First-principles data

| crystal | space group | method | result |
|---|---|---|---|
| Mn3Ni4Sn | R-3m | r²SCAN | magnetic moment 0.00 μB per atom |
| Ir1 K2 O4 | C2/m | r²SCAN | sizes of spin moments (with spin-orbit coupling, Ir) 0.34 μB |